Simulation summary

With SevenNet-l3i5 (machine-learned potential), we obtain for TiMgLi2Se4 (I-4, #82) (remark: without LO-TO splitting) a highest zone-center phonon of 330 cm⁻¹.
Calculations on SnAcMgBr (R-3m, #166) with SevenNet-0+D3(BJ) (machine-learned potential) (remark: without LO-TO splitting) yield a highest zone-center phonon of 207 cm⁻¹.
Calculations on Sn2YAg (P4/mmm, #123) (at the lattice parameters of MgYSn2) with PET-MAD-S 1.6 (machine-learned potential) (remark: without LO-TO splitting) yield a highest zone-center phonon of 170 cm⁻¹.
Calculations on aluminum telluride (Imm2, #44) with GGA-PBEsol (remark: without LO-TO splitting) yield a highest zone-center phonon of 347 cm⁻¹.
With GGA-PBEsol, we obtain for CoTi2 (I4/mcm, #140) (remark: without LO-TO splitting) a highest zone-center phonon of 296 cm⁻¹.
With GGA-PBEsol, we obtain for CdAg2SiSSe3 (Cm, #8) (+2% (001) biaxial strain) (remark: without LO-TO splitting) a highest zone-center phonon of 455 cm⁻¹.
With GGA-PBEsol, we obtain for AlAgAu2 (P4/mmm, #123) (remark: without LO-TO splitting) a highest zone-center phonon of 250 cm⁻¹.
With GGA-PBEsol, we obtain for Zn2LaBaSi2 (P-3m1, #164) (-2% (0001) biaxial strain) (remark: without LO-TO splitting) a highest zone-center phonon of 332 cm⁻¹.